When a lattice vacancy next to interstitial hydrogen in diamond (carbon) (charge state -2, Cs symmetry) is calculated with RPBE at r2SCAN's lattice (remark: may depend on the cell's size and k-points), the H–C bond length at the defect is 1.105 Å.

We ran PBEsol at r2SCAN's lattice on a carbon antisite on the silicon site next to interstitial hydrogen in zinc-blende silicon carbide (3C polytype, defect charge +1, C_3v-symmetric configuration) and found that its minimum H-C bond distance at the defect in the 90-site cell with one k-point is 1.102 Å and its average C–C bond length over 3 bonds to the defect C in a 90-site supercell with one k-point is 1.531 Å.